First-principles data

the gas-phase dissociation AlCl2(Me-amd)⁻ → AlCl(Me-amd)⁻ + Cl (Me-amd: N,N'-dimethylacetamidinato) was studied in ωB97M-V//ωB97X-D3(BJ) (remark: not checked against measurements; the ion is at best metastable; a dipole-bound anion wouldn't show in this basis), where its E<sub>diss</sub> at 0 K equals 4.32 eV. Within rev-vdW-DF2, an adsorbate layer of (CH<sub>3</sub>)<sub>3</sub>CN on Mo<sub>5</sub>Si<sub>3</sub>(110) with Si termination (1.01 nm² cell) (remark: not checked against measurements; the surface itself rearranges; a forced packing, past saturation) is found to have a Ē_f per adsorbate (θ = 5.0 nm⁻², zero of energy: CH<sub>4</sub>(g), NH<sub>3</sub>(g), H<sub>2</sub>(g)) of 3.07 eV. Within rev-vdW-DF2, SiCl<sub>3</sub> on the Si-terminated (110) surface of Mo<sub>3</sub>Si (remark: this method missed its lab check) is found to have a formation energy referenced to gas-phase HCl, SiH<sub>4</sub> and H<sub>2</sub> of -3.73 eV. PF adsorbed on the Rh (211) facet was studied in rev-vdW-DF2, where its shortest P–Rh bond length between adsorbate and surface equals 2.29 angstrom and its r(F–P) within the adsorbate equals 1.61 angstrom. N on the O site adjacent to a Zn vacancy (N<sub>O</sub>–V<sub>Zn</sub>) in zincite (ZnO) (charge 0, spin 1/2, about C1 symmetry, nucleus: Zn with 3 O at 1.96 to 1.99 Å and 1 N at 1.99 Å, 1.99 Å from the atom with the most spin) was studied in PBEsol on HSE06 geometries (remark: this charge is never the stable one), where its site spin magnetisation (Voronoi-cell integration) equals 0.018 electrons. Within transition-state theory on HSE06-D3(BJ)//r2SCAN+rVV10, the reaction MoOF5* + H2 → MoHOF4* + HF on amorphous HfO<sub>2</sub> (6.7 OH/nm²) after dissociative adsorption of MoF<sub>6</sub> to MoF<sub>5</sub>* and F* (one surface O transferred to Mo in the relaxed product) (1.19 nm² cell, gas at 10 Pa) (remark: not checked against measurements; a higher saddle may lie on the way; an unconfirmed saddle; one patch of a glass that a learned potential made; the precursor's own reaction is doubtful; with estimated vibrations) is found to have a log10(net TOF / s⁻¹) at 150 °C, without competing reactions of -14.0, a log10(net TOF / s⁻¹) at 250 °C, without competing reactions of -10.6, a log10(net TOF / s⁻¹) at 350 °C, without competing reactions of -8.2 and a log10(net TOF / s⁻¹) at 450 °C, without competing reactions of -6.5. the gas-phase reaction PtI → Pt + I was studied in r2SCAN-D4//PBE0-D3(BJ) (remark: not checked against measurements; spin-orbit coupling is treated only roughly; a ground state's spin is unsure; the program warned about an electronic state), where its bond dissociation enthalpy (BDE) at 298 K equals 251.4 kJ/mol. Mg-doped antipolar orthorhombic Pbca Hf<sub>0.5</sub>Zr<sub>0.5</sub>O<sub>2</sub> with 3.12% Mg on the cation sites and 1.56% charge-compensating O vacancies on the O sites (clamped to the polar phase's (111) plane at -2% biaxial strain, in its own lowest orientation, one quasi-random Zr16Hf15MgO63 cell) was studied in r2SCAN+rVV10 (remark: not checked against measurements), where its computed bandgap energy (counting any defect levels) equals 4.34 eV. Within rev-vdW-DF2, the reaction AlH(N(CH3)3)* → AlH* + N(CH3)3* on Al/Rh-terminated RhAl(110) (remark: this method puts whole depositions too far uphill) is found to have a reaction energy with each species adsorbed separately of 0.27 eV. Within r²SCAN, an O atom (bonded to 1 Ga and 2 Zn; 2.83 Å from the defect) at an O vacancy holding two H (charge 0; as two H on metals; the missing O was bonded to 1 In and 3 Zn; nearest metals Zn at 1.9 Å, Zn at 2.1 Å, Zn at 2.3 Å, In at 2.6 Å and Zn at 3.1 Å) in non-crystalline In–Ga–Zn oxide with [In]:[Ga]:[Zn] = 1:1:4 (remark: such values missed their lab check; a learned potential made the glass) is found to have a NQCC C_Q for ¹⁷O of 4.00 MHz and a quadrupolar asymmetry parameter η<sub>Q</sub> of 0.78. the CH<sub>3</sub> adlayer on the Si-terminated HfSi(210) surface (b < c < a) (1.07 nm² cell) was studied in rev-vdW-DF2 (remark: not checked against measurements; at best metastable in rev-vdW-DF2; a forced packing, past saturation), where its adsorption energy per adsorbate averaged over the adlayer, 13.1 per square nanometre, negative if bound equals -1.16 eV. Within r2SCAN ΔSCF, a Zn atom (neighbours O at 1.93, 1.94, 1.95 and 2.09 Å; nearest metal Zn at 2.68 Å; 3.91 Å from the defect) at interstitial H (charge +1; as a hydroxyl; nearest metals Zn at 2.4 Å, Zn at 2.5 Å, Zn at 2.6 Å, Zn at 2.6 Å and Zn at 2.7 Å) in amorphous In-Zn oxide (In:Zn = 1:5) (remark: not checked against measurements; a learned potential made the glass; includes a lasting rearrangement of the glass; without the cell's charged background, about 0.2 eV higher per unit of positive charge) is found to have a Zn 2p binding energy relative to the average for zinc in the defect-free film of -0.09 eV. gaseous AlCl2(acac) (acac: acetylacetonato) was studied in PBE0-D3(BJ), where its central-atom-to-ligand Al-Cl distance equals 2.100 angstrom, its central-atom-to-ligand Al-O distance equals 1.798 angstrom, its IAO partial charge of the central Al atom equals 1.17 e and its atoms-in-molecules (AIM) charge of the central Al atom equals 2.50 e. Within HSE06-D3(BJ), the band of the Al-N stretch of NH bonded to Al and Hf (mixed with the Hf-N stretch of NH bonded to Al and Hf; wag of NH2 bonded to Al and Hf; one mode per cell) at the reacting site after the step N-H* + HfCl4 → N-HfCl3* + HCl on AlN(10-10), with one NH2 on each top Al and one H on each top N (0.9 nm² cell) (remark: the product may have lower forms) is found to have a harmonic vibrational wavenumber ν̃ of 846 1/cm. Within rev-vdW-DF2//r2SCAN+rVV10, the CO/β-Si<sub>3</sub>N<sub>4</sub>(0001) adsorption system with site densities of 6.0 per nm² for NH<sub>2</sub> and 6.0 per nm² for NH (coverage 0.67 per nm², reacted: CH2NO (with NH2 from the surface, on Si)) (remark: not checked against measurements; other products may be lower) is found to have an adsorption energy with surface reaction, referenced to the gas-phase molecule (exothermic negative) of -0.26 eV. Al on the Hf site (Al<sub>Hf</sub>) in ordered Hf<sub>0.5</sub>Zr<sub>0.5</sub>O<sub>2</sub> (space group Pc) (polar orthorhombic phase, Hf and Zr in alternate (001) planes, charge 0, spin 1/2, about C1 symmetry, nucleus: O with 1 Al at 1.97 Å, 1 Zr at 2.40 Å and 1 Hf at 2.44 Å, with the most spin) was studied in r2SCAN on HSE06 geometries (remark: a lower, rearranged state exists; in a test radical the isotropic part was over 25% off the all-electron value), where its ¹⁷O Fermi contact term equals -93.8 MHz and its oxygen-17 anisotropic hyperfine constant b, defined by A∥ = a + 2b equals -113 MHz.